Calculated properties

Crystal & Symmetry & Case & Method & Remark & Result \\
\hline
AgAuIr2Sn8 & I4/mmm & [001], [100] shear strain component = +4.5% & MACE-MPA-0 (machine-learned potential) & without LO-TO splitting & highest zone-center phonon 145 cm-1 \\
Ag2GeHgSe2Te2 & Fmm2 & +3% strain along the [100] axis, no transverse cell relaxation & r²SCAN & - & mean distance to the nearest neighbour 2.575 Å; shortest distance from Se to its first shell of neighbours 2.406 Å; longest distance from Se to its first shell of neighbours 2.917 Å \\
PdPt3Si2Y2 & P3m1 & in the Y2Pt3PdGa2 lattice & TPSS & - & density of states within about 0.2 eV of the Fermi level 0.448 states/eV per atom \\
As2GaIn4P3 & R3m & - & PBEsol & without LO-TO splitting & highest zone-center phonon 326 cm-1 \\